Simulation summary

Task: estimate the HSE result for Al incorporated on the Ge sublattice (AlGe) (site 3 of 3) in triclinic Ge3Bi2Te6 in No. 1 (1 out of 9).
Answer: density of electronic states g(E) within roughly 0.4 eV on either side of the Fermi level 0.156 states/eV per atom

Q: What does DFT-LDA give for neutral Pd on the Mg site (PdMg) in cubic MgPd2Ga in No. 225 (32-atom supercell)?
A: The density of electronic states g(E) within roughly 0.4 eV on either side of the Fermi level is 0.407 states/eV per atom.

Q: What does HSE give for Pb substituting for W in WAl5 in P6322 (1 in 8)?
A: The density of electronic states g(E) within roughly 0.4 eV on either side of the Fermi level is 0.249 states/eV per atom.

Q: What does GGA-PBEsol give for Se incorporated on the Sb sublattice (SeSb) (site 1 of 4) in monoclinic Al6NAsSb4 in No. 5 (1 out of 16)?
A: The density of electronic states g(E) within roughly 0.4 eV on either side of the Fermi level is 0.123 states/eV per atom.

Q: What does r²SCAN give for Cd incorporated on the Ag sublattice (CdAg) in trigonal Sr6AgCu in No. 163 (1 out of 4)?
A: The density of electronic states g(E) within roughly 0.4 eV on either side of the Fermi level is 0.925 states/eV per atom.

Q: What does GGA-PBEsol give for W incorporated on the Ta sublattice (WTa) (12-fold site) in tetragonal Ta3B2 in No. 127 (1 out of 18)?
A: The density of electronic states g(E) within roughly 0.4 eV on either side of the Fermi level is 0.253 states/eV per atom.

Q: What does r²SCAN+rVV10 give for Co incorporated on the Ir sublattice (CoIr) in cubic Nb3Ir in No. 223 (1 out of 8)?
A: The density of electronic states g(E) within roughly 0.4 eV on either side of the Fermi level is 0.719 states/eV per atom.

Task: estimate the DFT-LDA result for tetragonal SrFe2P4 in No. 139.
Answer: density of electronic states g(E) within roughly 0.4 eV on either side of the Fermi level 0.574 states/eV per atom